crystal & symmetry & case & functional & remark & result \\
\hline
PtZn2Ga & P63/mmc & - & LDA & - & average DOS within approximately ±0.2 eV of the Fermi level 0.215 states/eV per atom \\
Hf2Si & I4/mcm & +2.4% biaxial strain in the (001) plane & SCAN & doubtful & average DOS within approximately ±0.2 eV of the Fermi level 0.336 states/eV per atom \\
rhombohedral Ga2 In2 N5 Ti1 & R3m, rhombohedral & constrained to the In$_{2}$Ga$_{2}$AlN$_{5}$ lattice & PBEsol & - & average DOS within approximately ±0.2 eV of the Fermi level 0.272 states/eV per atom; DOS spin polarization near E$_{F}$ -10.49 %; largest local magnetic moment (spin contribution) 0.273 μB \\
rhombohedral Co1 Hf1 Ni1 Si3 & R3m, rhombohedral & under 8 GPa & HSE06 & - & average DOS within approximately ±0.2 eV of the Fermi level 0.255 states/eV per atom \\
trigonal La1 Ni2 Sc1 Sn2 & P-3m1, trigonal & under 1 GPa & PBEsol & - & average DOS within approximately ±0.2 eV of the Fermi level 0.484 states/eV per atom \\
monoclinic Ge1 Si3 Ta2 & C2, monoclinic & - & HSE03+SOC & - & average DOS within approximately ±0.2 eV of the Fermi level 0.217 states/eV per atom \\
cubic Ag4 Al1 Ca1 & F-43m, cubic & - & rSCAN & - & average DOS within approximately ±0.2 eV of the Fermi level 0.421 states/eV per atom \\
rhombohedral As1 In1 S1 Sn1 & R3m, rhombohedral & constrained to the InSbSnS lattice & PBEsol & - & average DOS within approximately ±0.2 eV of the Fermi level 0.185 states/eV per atom; avg. Fermi velocity v$_{F}$ 4.803 10⁵ m/s \\
trigonal C1 Ge3 Pb3 Sn1 & P3m1, trigonal & - & WC & - & average DOS within approximately ±0.2 eV of the Fermi level 0.251 states/eV per atom \\
tetragonal Cu1 Rh5 & P4/mmm, tetragonal & under 16 GPa & HISS & - & average DOS within approximately ±0.2 eV of the Fermi level 0.671 states/eV per atom \\
CaAu2AgZn2 & P-3m1 & - & LDA & - & average DOS within approximately ±0.2 eV of the Fermi level 0.320 states/eV per atom \\
A15 V$_{3}$Au & Pm-3n, cubic & - & mBEEF & - & average DOS within approximately ±0.2 eV of the Fermi level 1.623 states/eV per atom \\
hexagonal Hf1 Ni1 P1 & P-6m2, hexagonal & - & MS-B86bl & - & average DOS within approximately ±0.2 eV of the Fermi level 0.534 states/eV per atom; avg. Fermi velocity v$_{F}$ 4.365 10⁵ m/s \\
tetragonal Ag5 Mg1 Sr1 & I-4m2, tetragonal & +1.5% uniaxial deformation along [001], cell otherwise fixed & mBEEF & - & average DOS within approximately ±0.2 eV of the Fermi level 0.368 states/eV per atom \\
trigonal Mn2 O6 Y1 & P-31m, trigonal & - & BLYP & - & average DOS within approximately ±0.2 eV of the Fermi level 0.551 states/eV per atom; DOS spin polarization near E$_{F}$ 100 %; largest local magnetic moment (spin contribution) 2.342 μB \\
tetragonal Cu1 N1 V2 Zr1 & P4/mmm, tetragonal & - & r2SCAN & - & average DOS within approximately ±0.2 eV of the Fermi level 0.619 states/eV per atom \\